Q: What does Boltzmann equation in r²SCAN+U, with Sm's mass set to 247 give for orthorhombic MoO3Sm (space group Pnma, no. 62) (temperature: 300, mass of: Sm, mass: 247.0) (remark: without scattering by spins)?
A: The lattice thermal conductivity along the b axis at 300 K (BTE, r2SCAN+U) with the atomic mass of one element modified is 4.43 W/(m K) and the r²SCAN+U Boltzmann transport lattice thermal conductivity κ_lat along c at 300 K with one element assigned a different mass is 3.51 W/(m K).

Task: estimate the Boltzmann equation in r²SCAN+U, with Mo's mass set to 45 result for rhombohedral BMoO3 (space group R-3c, no. 167) (temperature: 300, mass of: Mo, mass: 45.0) (remark: without scattering by spins).
Answer: lattice thermal conductivity along the b axis at 300 K (BTE, r2SCAN+U) with the atomic mass of one element modified 44.46 W/(m K) and r²SCAN+U Boltzmann transport lattice thermal conductivity κ_lat along c at 300 K with one element assigned a different mass 41.60 W/(m K)

Task: estimate the Boltzmann equation in r²SCAN+U, with Al's mass set to 183.8 result for rhombohedral AlB2O6W (space group R-3, no. 148) (temperature: 300, grain: 20, mass of: Al, mass: 183.8) (remark: without scattering by spins).
Answer: lattice thermal conductivity along the b axis at 300 K (BTE, r2SCAN+U) with the atomic mass of one element modified 28.70 W/(m K), r²SCAN+U Boltzmann transport lattice thermal conductivity κ_lat along c at 300 K with one element assigned a different mass 22.55 W/(m K) and average lattice thermal conductivity for a grain size of 20 nm at 300 K (BTE, r2SCAN+U, atomic mass of one element changed) 5.86 W/(m K)

Q: What does Boltzmann equation in r²SCAN+U, with Mg's mass set to 50.9 give for tetragonal MgO2V (space group P4/mmm, no. 123) (temperature: 300, mass of: Mg, mass: 50.9) (remark: without scattering by spins)?
A: The lattice thermal conductivity along the b axis at 300 K (BTE, r2SCAN+U) with the atomic mass of one element modified is 28.03 W/(m K) and the r²SCAN+U Boltzmann transport lattice thermal conductivity κ_lat along c at 300 K with one element assigned a different mass is 26.15 W/(m K).